{"formula": "CoIr2Ru", "sg": "Pmmm", "case": "spins up-up-down", "xc": "DFT (r2SCAN)", "net spin moment [μB per atom]": 0.12}